Computed values

- amorphous Al2O3 with 7.2 OH/nm², reaction O-H* + MoO2Cl2 → O-MoO2Cl* + HCl at a full inhibitor layer of HCOOH (bound by HCOOH + OH* → CHO2* + H2O; 4.5 per nm²), less one molecule per cell,, 1.11 nm² slab cell, gas phase at 10 Pa: transition-state theory on optB88-vdW//r²SCAN+rVV10 (remark: not checked against measurements; an unconfirmed saddle; one patch of a glass that a learned potential made; the slab has a lower form; with estimated vibrations) log10 of the site-normalised net rate (s⁻¹) at 250 °C, parallel reactions not considered -3.6, log10 of the site-normalised net rate (s⁻¹) at 400 °C, parallel reactions not considered -2.8, log10 of the site-normalised net rate (s⁻¹) at 550 °C, parallel reactions not considered -2.3
- elementary step cyclo[CCCH(O)CHCHCH]* + O* -> cyclo[CCCCH(O)CHCH]* + OH* on the Mo(321) surface: rev-vdW-DF2 (remark: this method missed its lab check) activation energy relative to the separately adsorbed reactants 1.88 eV
- SiOCH model surface of methylated a-SiO2 (2.8 Si-CH3/nm², 1.4 OH/nm²), trichloro(cyclopentadienyl)hafnium adsorbed, simulation cell cross-section 1.45 nm²: ωB97M-V//r²SCAN+rVV10 (remark: not checked against measurements; one patch of a glass that a learned potential made; the slab may have a lower form) molecular E_ads, negative for exothermic adsorption -0.89 eV
- neutral Be atom interacting with a neutral P atom in vacuum, lowest of the calculated electronic states: scalar-relativistic r²SCAN energy of the second-lowest electron configuration found relative to the lowest at r = 1.3 Å 0.40 eV, energy of the second-lowest electron configuration found relative to the lowest at r = 1.4 Å 0.20 eV, energy of the second-lowest electron configuration found relative to the lowest at r = 1.5 Å 0.69 eV, energy of the second-lowest electron configuration found relative to the lowest at r = 1.6 Å 0.81 eV, energy of the second-lowest electron configuration found relative to the lowest at r = 1.8 Å 0.20 eV
- non-crystalline InGaZnO4, Ga atom (bonded to 4 O; 3.50 Å from the defect) at interstitial H (charge -1; as a hydroxyl; nearest metals Zn at 2.3 Å, Zn at 2.5 Å, Ga at 2.6 Å, Zn at 2.6 Å and Ga at 2.7 Å): HSE06 on r²SCAN geometries (remark: such values missed their lab check; a learned potential made the glass; metals trap two of the electrons, and in HSE06 such forms are almost never as stable as charge +1) ⁷¹Ga quadrupolar coupling constant C_Q -19.8 MHz
- Pt(MeCp)Me3 adsorbed on amorphous HfO2 with 6.7 OH per nm², coverage 0.84 per nm², intact: r²SCAN+rVV10 (remark: one small patch, and a learned potential made the glass) slab deformation energy 0.03 eV, adsorbate deformation energy 0.04 eV, interaction energy of the deformed adsorbate and surface -1.14 eV, Ec^nl contribution to E_ads -0.71 eV
- gaseous HfF4(CO)⁺, doublet, in loosely held pieces, cation of: carbonyltetrafluorohafnium: ωB97X-D3(BJ) (remark: DFT may falsely share the charge between the ion's pieces) minimum internuclear distance r_min(Hf–F) 1.865 angstrom, Hf–C distance 3.622 angstrom
- antipolar o-ZrO2 (100) film (Pbca, freestanding, 6 cation layers thick), 10.1 × 5.3 × 5.1 Å cell setting, -3% equibiaxial strain, adsorbate-free: LDA on r²SCAN+rVV10 geometries (remark: not checked against measurements) surface energy (mean of both faces, relative to the equally strained crystal) 2.20 J m-2, energy with respect to strain-free monoclinic bulk (P21/c) 631.0 meV per cation, bulk energy change from the unstrained monoclinic (P21/c) phase to the parent crystal at the slab's strain 54.6 meV per cation, magnitude of the vacuum potential step across the slab 0.00 eV